Simulation summary

NiCoSb [P4/nmm, No. 129] / HSE / calculated band gap 0.0 eV
Al6PdNi5 [Cmmm, No. 65] / r²SCAN / electrons per atom (filled shells, Ni 3d) 9.0 / band centre from the Fermi level (filled shells, Ni 3d) -2.33 eV / electrons per atom (filled shells, Pd 4d) 9.3 / band centre from the Fermi level (filled shells, Pd 4d) -4.62 eV / electrons per atom (filled shells, Al 3p) 2.4 / band centre from the Fermi level (filled shells, Al 3p) -4.54 eV
Al2Au8Ti [C2/m, No. 12] / r²SCAN / electrons per atom (filled shells, Ti 3d) 2.8 / band centre from the Fermi level (filled shells, Ti 3d) -2.16 eV / electrons per atom (filled shells, Au 5d) 9.7 / band centre from the Fermi level (filled shells, Au 5d) -4.97 eV / electrons per atom (filled shells, Al 3p) 2.5 / band centre from the Fermi level (filled shells, Al 3p) -4.48 eV
C20H26N4O6 [P-1, No. 2] / r2SCAN+rVV10 / distance to the next valence band 0.01 eV
InAg2Ca [Fm-3m, No. 225] / r²SCAN / absorption of a small sphere in water (400 to 700 nm) 33 μm²/μm³ / absorption of a small sphere in water (700 to 1350 nm) 4.2 μm²/μm³
FeTa2S6 [C2/m] / r2SCAN+rVV10 / mean Bader charge (Fe) 0.80 e / mean Bader charge (Ta) 2.06 e / mean Bader charge (S) -0.82 e
Ba3In2F12 [P4/mbm] / GW (G₀W₀@r2SCAN) / calculated least direct gap 8.90 eV / quasiparticle weight at valence top 0.79 / quasiparticle weight at conduction bottom 0.87 / calculated band gap with spin-orbit coupling 8.89 eV / calculated least direct gap with spin-orbit coupling 8.89 eV
Al3Ga2Y2 [C2/m, No. 12] / r²SCAN / interband ε2 (3 eV) 18 / interband ε2 (5 eV) 7.7
DySm2Li3Se6 [C2/m, No. 12] / r²SCAN / electron density of states mass 1.1 m_e / effective density of conduction states at 300 K 3e+19 per cm³ / distance to the next conduction band 0.54 eV / hole mass 0.76 m_e / hole density of states mass 1.9 m_e / effective density of valence states at 300 K 6.4e+19 per cm³
RhRuScGe [F-43m, No. 216] / r²SCAN / formation energy -0.8 eV per atom
12H-V2Ru2Ba6Na2O17 / r²SCAN / electron effective mass 6.00 electron masses
orthorhombic-I ZrO2 [Pbca] / r²SCAN / electron mass (along c) 1.3 m_e / electron mass (along a) 1.9 m_e / electron mass (along b) 5.3 m_e